(11-20)-oriented Al3GaP2As2 surface (P3m1), 7.9 Å film by HISS (remark: doubtful: it includes the strain energy of another functional's geometry) -> surface energy σ 0.8 J/m²
(11-20)-oriented Cu2Ni7 surface (P-31m), 4.3 Å film by EAM (force field) -> surface energy σ 3.3 J/m²
Ga3Al2As4Sb (Cm), (010) surface, 6.1 Å film by PET-OMAD-S (machine-learned potential) -> surface energy σ 0.7 J/m²
(110)-oriented antifluorite Li2S surface (Fm-3m), 4.0 Å film by SevenNet-0 (machine-learned potential) -> surface energy σ 0.4 J/m²
(10-10)-oriented Pb3MgS2Se2 surface (R-3m), 3.6 Å film by r2SCAN+rVV10 (remark: doubtful: it includes the strain energy of another functional's geometry) -> surface energy σ 0.6 J/m²
(010)-oriented BiMnCuSe3 surface (P2_1/m), 7.8 Å film by DFT-HSE06 (remark: not the ground state; doubtful: it includes the strain energy of another functional's geometry) -> surface energy σ 0.1 J/m²
(0001)-oriented Ir3V surface (P6_3/mmc), 4.3 Å film by DFT-PBEsol -> surface energy σ 2.8 J/m²
(001)-oriented InRh4Se8 surface (F-43m), 10.5 Å film by r2SCAN+D3(BJ)-ATM -> surface energy σ 0.5 J/m²
(110)-oriented Ga3PAs2 surface (C222_1), 5.3 Å film by HISS+SOC (remark: doubtful: it includes the strain energy of another functional's geometry) -> surface energy σ 1.0 J/m²
(100)-oriented In2AsSb surface (P4/nmm), 8.5 Å film by PET-MAD-S 1.6 (machine-learned potential) -> surface energy σ 0.4 J/m²
(010)-oriented Ta4CN surface (C2/m), 6.2 Å film by DFT-PBEsol -> surface energy σ 3.5 J/m²
(100)-oriented ScLaP surface (I4/mmm), 8.3 Å film by r2SCAN+SOC (remark: doubtful: it includes the strain energy of another functional's geometry) -> surface energy σ 1.1 J/m²
B2NP (Pmn21), (100) surface, 10.0 Å film by MS0 (remark: doubtful: it includes the strain energy of another functional's geometry) -> surface energy σ 0.0 J/m²
(100)-oriented In2Au2La surface (I4/mmm), 6.5 Å film by SOGGA (remark: doubtful: it includes the strain energy of another functional's geometry) -> surface energy σ 1.1 J/m²
(101)-oriented ZnSr4 surface (I4/m), 11.2 Å film by DFT-r2SCAN -> surface energy σ 0.5 J/m²
SrAsH (P21/m), (110) surface, 9.5 Å film by HISS (remark: doubtful: it includes the strain energy of another functional's geometry) -> surface energy σ 0.3 J/m²